Computed values

Cmcm CaAg(001) on Pmc21 AlInN2(100) [wurtzite (11-20)] by r²SCAN+rVV10 -> shortest film–substrate distance 2.19 angstrom, interfacial dipole energy -1.20 eV
P63/mmc V2AlC(0001) on Pm-3m Rb3AuO(110) by r²SCAN+rVV10 -> shortest film–substrate distance 3.30 angstrom, interfacial dipole energy 3.22 eV
film of Pd3B(001) on InAs(110) by r²SCAN+rVV10 -> shortest film–substrate distance 2.07 angstrom, interfacial dipole energy 0.49 eV
Fm-3m Fe3Si(111) on Fm-3m SrPo(100) by r²SCAN+rVV10 -> shortest film–substrate distance 2.85 angstrom, interfacial dipole energy 1.61 eV
film of Ca(100) on SrHBr(001) by r²SCAN+rVV10 -> shortest film–substrate distance 3.06 angstrom, interfacial dipole energy 0.33 eV
film of NbO(110) on ZrSiO4(100) by r²SCAN+rVV10 -> shortest film–substrate distance 2.10 angstrom, interfacial dipole energy -1.12 eV
film of β-W(110) on AlInAs2(100) [zincblende (110)] by r²SCAN+rVV10 -> shortest film–substrate distance 2.56 angstrom, interfacial dipole energy -0.41 eV
I-4 Ni3P(110) on F-43m GaSb(110) by r²SCAN+rVV10 -> shortest film–substrate distance 2.30 angstrom, interfacial dipole energy 0.39 eV
film of Ti2AlN(0001) on La4Ti3O12(01-12) by r²SCAN+rVV10 -> shortest film–substrate distance 1.96 angstrom, interfacial dipole energy 3.53 eV
film of LuPd(110) on VS4(11-1) by r²SCAN+rVV10 -> shortest film–substrate distance 2.36 angstrom, interfacial dipole energy -1.09 eV
film of PdHg(110) on Te2O5(001) by r²SCAN+rVV10 -> shortest film–substrate distance 2.28 angstrom, interfacial dipole energy -0.65 eV
film of PdCu3(110) on KDyS2(10-11) by r²SCAN+rVV10 -> shortest film–substrate distance 2.17 angstrom, interfacial dipole energy 1.51 eV
film of RuB2(100) on CsBr(110) by r²SCAN+rVV10 -> shortest film–substrate distance 2.90 angstrom, interfacial dipole energy 2.00 eV
film of NiGe(101) on AlNbO4(110) by r²SCAN+rVV10 -> shortest film–substrate distance 1.90 angstrom, interfacial dipole energy -0.01 eV
film of TaB2(10-11) on Cr2O3(0001) by r²SCAN+rVV10 -> shortest film–substrate distance 2.05 angstrom, interfacial dipole energy 0.71 eV
film of Co2B(110) on hexagonal CdS(10-10) by r²SCAN+rVV10 -> shortest film–substrate distance 2.22 angstrom, interfacial dipole energy 0.09 eV
film of Ta2Ni(110) on Si2N2O(010) by r²SCAN+rVV10 -> shortest film–substrate distance 2.18 angstrom, interfacial dipole energy -1.36 eV
film of TiGe2(111) on AgTaF6(001) by r²SCAN+rVV10 -> shortest film–substrate distance 2.47 angstrom, interfacial dipole energy -0.95 eV
film of Ti3AlC2(0001) on CuAlS2(101) by r²SCAN+rVV10 -> shortest film–substrate distance 2.36 angstrom, interfacial dipole energy 0.41 eV
film of NiAl(110) on CsCuO(100) by r²SCAN+rVV10 -> shortest film–substrate distance 1.79 angstrom, interfacial dipole energy 2.51 eV
P6/mmm TaB2(0001) on R-3 ZnSnF6(01-12) by r²SCAN+rVV10 -> shortest film–substrate distance 2.00 angstrom, interfacial dipole energy -0.92 eV
Im-3m Li(110) on P-4m2 InGaP2(100) [zincblende (110)] by r²SCAN+rVV10 -> shortest film–substrate distance 2.32 angstrom, interfacial dipole energy -0.77 eV
film of ZnGeAs2(100) on AlInP2(001) [zincblende (100)], lattice match 3 by r²SCAN+rVV10 -> shortest cross-interface distance d_min 2.33 angstrom
film of NbRu(111) on ThOTe(001) by r²SCAN+rVV10 -> shortest film–substrate distance 2.59 angstrom, interfacial dipole energy -0.36 eV
film of ZrC(100) on GaSb(110) by r²SCAN+rVV10 -> shortest film–substrate distance 2.02 angstrom, interfacial dipole energy -0.33 eV
Pnma NiSi(001) on I4/mmm Ca4Bi2O(001) by r²SCAN+rVV10 -> shortest film–substrate distance 2.72 angstrom, interfacial dipole energy 1.30 eV
Fm-3m Pd(111) on Pnma K2SO4(100) by r²SCAN+rVV10 -> shortest film–substrate distance 2.46 angstrom, interfacial dipole energy 2.10 eV
film of NiSi(001) on tetragonal ZrO2(001) by r²SCAN+rVV10 -> shortest film–substrate distance 1.68 angstrom, interfacial dipole energy -0.28 eV
film of SrPd2(110) on Mg2Ge(110) by r²SCAN+rVV10 -> shortest film–substrate distance 2.39 angstrom, interfacial dipole energy -0.12 eV
film of Ta2Ni(211) on ε-GaSe(0001) by r²SCAN+rVV10 -> shortest film–substrate distance 2.38 angstrom, interfacial dipole energy -0.51 eV
film of WB(001) on CaMg2As2(0001) by r²SCAN+rVV10 -> shortest film–substrate distance 2.20 angstrom, interfacial dipole energy 2.03 eV
P6/mmm La10Si8O3(10-10) on C2/c SrGa4O7(100) by r²SCAN+rVV10 -> shortest film–substrate distance 1.85 angstrom, interfacial dipole energy -2.30 eV